We ran r2SCAN meta-GGA on Re7Os2Pt [Amm2] and found that its V/N is 14.5 A^3/atom.